[DD-RSH-CAM] HfSiO4 in No. 141, Cu interstitial (remark: a lower state may be missing; the carriers may be the host's own; this method missed its lab check on levels): ZPL energy for electron capture by the +2 charge state = 4.78 eV, relaxation energy for electron capture in charge state +2 = 1.46 eV, average vibrational quantum for electron capture by a centre of charge +2 = 73 meV, classical barrier for nonradiative electron capture in the +2 charge state = 1.90 eV, PL peak position for radiative electron capture by the +2 charge state = 3.33 eV, PL band width W(300 K) for electron capture by the +2 state = 0.81 eV
[r2SCAN+rVV10 with HSE06 band edges] Ge4SeS3 in P-1, interstitial Mg, an ordered alloy (remark: a lower state may be missing): E_ZPL (hole capture, initial charge +1) = 1.06 eV, Franck-Condon shift dFC for capture of a hole by a center of charge +1 = 0.66 eV
[r2SCAN with HSE06 band edges] cubic La2O3 in No. 206, Au interstitial (remark: a lower state may be missing; the carriers may be the host's own): ZPL energy for electron capture by the +3 charge state = 3.47 eV, relaxation energy for electron capture in charge state +3 = 1.48 eV, average vibrational quantum for electron capture by a centre of charge +3 = 58 meV, lower bound on the electron–phonon coupling strength (Huang–Rhys S) for electron capture at defect charge +3 = 25.6, classical barrier for nonradiative electron capture in the +3 charge state = 0.67 eV, PL band width W(300 K) for electron capture by the +3 state = 0.77 eV
[HSE06] rhombohedral LaAlO3 in R-3c, Er on Al's site: ZPL energy for electron capture by the +1 charge state = 5.16 eV, relaxation energy for electron capture in charge state +1 = 1.28 eV, average vibrational quantum for electron capture by a centre of charge +1 = 62 meV, lower bound on the electron–phonon coupling strength (Huang–Rhys S) for electron capture at defect charge +1 = 20.8, classical barrier for nonradiative electron capture in the +1 charge state = 2.96 eV, PL peak position for radiative electron capture by the +1 charge state = 3.89 eV
[DD-RSH-CAM] Al7BN8 in No. 8, Cr dopant on a B site, ordered alloy (remark: this method missed its lab check on levels): E_ZPL (hole capture, initial charge -1) = 3.35 eV, Franck-Condon shift dFC for capture of a hole by a center of charge -1 = 0.98 eV, average phonon energy ⟨ħω⟩ for hole trapping at a defect of charge -1 = 78 meV, lower limit of the Huang-Rhys parameter for hole capture at q = -1 = 12.7, ΔEb (classical, nonradiative hole capture, q = -1) = 1.42 eV, emission peak energy for radiative hole capture in charge state -1 = 2.36 eV
[DD-RSH-CAM] ordered AlSb0.75As0.25 in No. 215, Cu dopant on an Al site, ordered alloy (remark: this method missed its lab check on levels): ZPL energy for electron capture by the -1 charge state = 0.63 eV, relaxation energy for electron capture in charge state -1 = 0.15 eV, average vibrational quantum for electron capture by a centre of charge -1 = 28 meV, lower bound on the electron–phonon coupling strength (Huang–Rhys S) for electron capture at defect charge -1 = 5.4, classical barrier for nonradiative electron capture in the -1 charge state = 0.39 eV, PL peak position for radiative electron capture by the -1 charge state = 0.48 eV
[r2SCAN with HSE06 band edges] ordered AlSb0.125As0.875 in No. 216, Br dopant on an As site, ordered alloy, 24g Wyckoff site, 4-fold Al coordination, average bond length 2.47 Å: E_ZPL (hole capture, initial charge 0) = 0.89 eV
[r2SCAN with HSE06 band edges + a polaron self-interaction correction] normal spinel MgAl2O4, Y dopant on an Al site: ZPL energy for electron capture by the +1 charge state = 6.35 eV, relaxation energy for electron capture in charge state +1 = 1.24 eV, average vibrational quantum for electron capture by a centre of charge +1 = 74 meV, lower bound on the electron–phonon coupling strength (Huang–Rhys S) for electron capture at defect charge +1 = 16.8, classical barrier for nonradiative electron capture in the +1 charge state = 5.27 eV, PL band width W(300 K) for electron capture by the +1 state = 0.75 eV
[r2SCAN with HSE06 band edges] ordered Ga0.25Al0.75P in No. 215, Pt dopant on an Al site, ordered alloy: E_ZPL (hole capture, initial charge -1) = 1.28 eV, Franck-Condon shift dFC for capture of a hole by a center of charge -1 = 0.20 eV, average phonon energy ⟨ħω⟩ for hole trapping at a defect of charge -1 = 33 meV, lower limit of the Huang-Rhys parameter for hole capture at q = -1 = 6.0, ΔEb (classical, nonradiative hole capture, q = -1) = 1.47 eV, emission linewidth at room temperature for hole capture by the -1 charge state = 0.25 eV
[r2SCAN with HSE06 band edges] Pb2ZrTiO6 in R3m, Rh on Pb's site, on the 3a site with 9 O neighbours at a mean 2.77 Å (remark: a charge may not be stable): ZPL energy for electron capture by the 0 charge state = 2.15 eV, relaxation energy for electron capture in charge state 0 = 0.63 eV, average vibrational quantum for electron capture by a centre of charge 0 = 44 meV, classical barrier for nonradiative electron capture in the 0 charge state = 0.92 eV, PL band width W(300 K) for electron capture by the 0 state = 0.47 eV
[DD-RSH-CAM] rutile GeO2 in No. 136, Ca dopant on a Ge site: ZPL energy for electron capture by the -1 charge state = 3.13 eV, relaxation energy for electron capture in charge state -1 = 1.55 eV, average vibrational quantum for electron capture by a centre of charge -1 = 61 meV, lower bound on the electron–phonon coupling strength (Huang–Rhys S) for electron capture at defect charge -1 = 25.5, classical barrier for nonradiative electron capture in the -1 charge state = 0.40 eV, PL peak position for radiative electron capture by the -1 charge state = 1.58 eV
[r2SCAN with HSE06 band edges] 4H-SiC in P63mc, interstitial As (remark: a lower state may be missing; the guest may have taken a host atom's site): ZPL energy for electron capture by the +2 charge state = 1.98 eV, relaxation energy for electron capture in charge state +2 = 0.40 eV, average vibrational quantum for electron capture by a centre of charge +2 = 118 meV, lower bound on the electron–phonon coupling strength (Huang–Rhys S) for electron capture at defect charge +2 = 3.3, classical barrier for nonradiative electron capture in the +2 charge state = 1.59 eV, PL band width W(300 K) for electron capture by the +2 state = 0.51 eV